Calculated properties

Compound & Symmetry & System & Functional & Result \\
\hline
HgCd3S4 & P-43m & - & GLLB-SC & calculated difference between the direct and fundamental band gaps (GLLB-SC) 0.00 eV \\
SrPb2Cl6 & Pnnm & - & HSE06 hybrid DFT & calculated bandgap energy 4.45 eV \\
Hg3OCl4 & P213 & - & r2SCAN meta-GGA & density ρ 6.24 g/cm³; E_hull (compound itself excluded from the hull) -8 meV/atom; cohesive energy Ec 1.89 eV per atom \\
Pd3Au13 & Amm2 & - & r2SCAN meta-GGA & ΔEf -0.06 eV per atom \\
K2ZrI6 & R-3 & - & HSE06 hybrid DFT & calculated bandgap energy 2.69 eV \\
quadruple perovskite YCu3Fe4O12 & Im-3 & - & r2SCAN meta-GGA & ΔEf -1.58 eV per atom \\
Ta2NbC3 & P-3m1 & neutral C vacancy, C-rich & r2SCAN meta-GGA & formation energy 0.37 eV \\
CaZn11 & I41/amd & - & r2SCAN meta-GGA & ΔEf -0.20 eV per atom \\
LaPtGe & I41md & - & r2SCAN meta-GGA & V/N 23.1 Å^3/atom \\
ilmenite-type NaNbO3 & R-3 & (10-14) surface & DFT-LDA & γ_surf 0.68 J m-2 \\
MnGe2Te4 & R-3m & - & r²SCAN+rVV10 & highest magnetic moment on any atom 3.91 Bohr magnetons; lowest energy among non-FM spin configurations, referenced to FM -11 meV per magnetic atom \\
Tb2MgNi2Cd2 & Cmmm & (010) surface, no spin & r2SCAN meta-GGA & γ_surf 0.93 J m-2 \\